Calculated properties

Fm-3m BaF2(111) on Pm-3m LaAlO3(110)
functional: r2SCAN+rVV10
interface separation energy: 1.08 J/m²
minimum interfacial distance: 1.86 Å
interface dipole: -1.85 eV

cubic BaF$_{2}$(110)/chalcopyrite CuAlTe$_{2}$(110)
functional: r2SCAN+rVV10
interface separation energy: 0.787 J/m²
minimum interfacial distance: 1.74 Å
interface dipole: -2.25 eV

orthorhombic W$_{2}$C(010)/α-Mg$_{3}$Sb$_{2}$(0001)
functional: r2SCAN+rVV10
remark: this method failed a lab check: work of separation
interface separation energy: 2.53 J/m²

Ta(110)/orthorhombic perovskite-type YAlO$_{3}$(100) interface
functional: r2SCAN+rVV10 with HSE06 band edges
n-type Schottky barrier height: 2.89 eV